compound	system	functional	remark	result
N₂H₄* → 2 NH₂* on NH-precovered Ru(0001) (9.8 NH/nm²)	supercell area of 1.02 nm²	rev-vdW-DF2	this method missed its lab check on clean surfaces' barriers; the layer rearranges into a higher form than its reference, and a lower one may exist; the barrier may be too high, as the path starts above the reactants' lowest state	E_a from the adsorbed reactant 0.53 eV; reverse reaction barrier with respect to separately adsorbed products 1.60 eV
dissociation of adsorbed MoCl₄ into adsorbed MoCl₃ and Cl on C₂H₅-precovered Mo(110) (3.6 C₂H₅ per nm²)	supercell area of 1.12 nm²	optB88-vdW//rev-vdW-DF2	the same calculation in rev-vdW-DF2 missed its lab check on clean surfaces' barriers; it may split as it lands; further bonds break past the saddle	E_a from the adsorbed reactant 0.08 eV